DFT results

Compound & Case & Method & Remark & Result \\
\hline
bilayer α-In$_2$Se$_3$ (tetrahedral sides facing away from each other) sliding from AbBcA BaCcB to AbBcA CbAaC stacking & in-plane lattice strained +1% along both axes, site letters run upward, cations lowercase and anions uppercase & r2SCAN+rVV10 & this method missed its lab check & shear soliton width (Frenkel-Kontorova model) 3.42 nm \\
Bi_3 cluster on the clean m-HfO$_2$(-111) surface & unreacted with the surface & DFT (PBEsol) & the same calculation in r2SCAN+rVV10 missed its lab check; the heaped form may be barely stable, or a saddle & energy of the heaped or upright form less the flat-lying form 1.30 eV \\